Calculated properties

TaP (#109), freestanding 0.57-nm-thick (001)-oriented thin film, asymmetric slab of 4 atomic layers, ordered Cl adlayer (9 atoms/nm²) on the Ta-terminated top surface, 300 K, transport along the lower-conductivity in-plane <100> direction / PBEsol + non-self-consistent spin-orbit coupling on rescaled r²SCAN geometries (remark: not checked against measurements) / ballistic conductance per width: 3.04 G₀/nm / ballistic conductance per cross-sectional area: 0.415 ×10¹⁵ S/m² / ratio to the bulk's ballistic conductance per area: 11.6 / ratio to the bulk's conductivity (at the same constant relaxation time): 7.74
NbAs (#109), freestanding 2.95-nm-thick (001)-oriented thin film, asymmetric slab of 20 atomic layers, ordered N adlayer (8.3 atoms/nm²) on the Nb-terminated top surface, 300 K, transport along the lower-conductivity in-plane <100> direction / PBEsol on rescaled r²SCAN geometries (remark: not checked against measurements) / ballistic conductance per width (Fermi level shifted by -0.2 eV): 12.8 G₀/nm / ballistic conductance per width (Fermi level shifted by -0.1 eV): 10.9 G₀/nm / ballistic conductance per width (Fermi level shifted by +0.1 eV): 5.78 G₀/nm / ballistic conductance per width (Fermi level shifted by +0.2 eV): 5.27 G₀/nm
Nb3Al (#223), freestanding 0.64-nm-thick (111)-oriented thin film, 9 atomic layers thick, Al-terminated top and bottom, current in the [1-21] direction at 300 K / RPBE on rescaled r²SCAN geometries (remark: not checked against measurements) / ballistic conductance per width (Fermi level shifted by -0.2 eV): 3.65 G₀/nm / ballistic conductance per width (Fermi level shifted by -0.1 eV): 3.32 G₀/nm / ballistic conductance per width (Fermi level shifted by +0.1 eV): 2.43 G₀/nm / ballistic conductance per width (Fermi level shifted by +0.2 eV): 2.34 G₀/nm
TiAl (#123), freestanding 1.16-nm-thick (111)-oriented thin film, 5-atomic-layer film at 300 K, current flow parallel to [11-2], indexed in the four-atom cell setting / PBEsol on rescaled r²SCAN geometries (remark: not checked against measurements) / ballistic conductance per width: 7.46 G₀/nm / ballistic conductance per cross-sectional area: 0.503 ×10¹⁵ S/m² / ratio to the bulk's ballistic conductance per area: 0.598 / ratio to the bulk's conductivity (at the same constant relaxation time): 0.366 / share of the ballistic conductance in the majority spin channel: 55 %